1. LuOF in R-3m: r2SCAN volumetric mass density 9.39 g/cm³, energy above the convex hull of competing phases 18 meV/atom, atomization energy per atom 6.81 eV/atom
2. Mg4NiO5 in Ama2: r2SCAN+U volumetric mass density 4.15 g/cm³, energy above the convex hull of competing phases 79 meV/atom
3. BaMn4FeGe3 in P4/mmm: r2SCAN volumetric mass density 6.24 g/cm³, energy above the convex hull of competing phases 30 meV/atom, atomization energy per atom 3.78 eV/atom, electronic DOS g(E_F) 0.27 per eV per atom
4. Pd9Au2Hg2InSb2 in Amm2: r2SCAN volumetric mass density 12.31 g/cm³, energy above the convex hull of competing phases 35 meV/atom, atomization energy per atom 3.60 eV/atom, electronic DOS g(E_F) 0.24 per eV per atom